| formula | symmetry | method | remark | formation energy from the elements [eV per atom] |
|---|---|---|---|---|
| TiAl5TaFe2 | No. 8 | optPBE-vdW | doubtful: it includes the strain energy of another functional's geometry | -0.21 |
| Pd2Ag2Sn3 | Amm2 | PET-OMat-S (machine-learned potential) | - | -0.14 |
| LuPdAl | No. 62 | PET-OMat-S (machine-learned potential) | - | -0.90 |
| Mn3Ga2Si | No. 65 | OFR2 | doubtful: it includes the strain energy of another functional's geometry | -0.19 |
| MoCo5PtAl | No. 38 | MACE-MPA-0 (machine-learned potential) | - | -0.15 |
| WInO4 | P-3m1 | HSE06 | - | -1.86 |
| MnRh2Ga | Fm-3m | HSE06 | doubtful: it includes the strain energy of another functional's geometry | -0.85 |
| Ti3Ni2Si3Ge | No. 8 | GGA-PBEsol | - | -0.72 |
| IrCu5 | No. 123 | RPA@r2SCAN | - | 0.07 |
| Ag3Sn5 | No. 8 | r²SCAN | - | 0.17 |
| CuNi7Sn8 | P-3m1 | r²SCAN | - | -0.18 |
| MgNiGaO4 | Imma | GGA-PBEsol | - | -1.82 |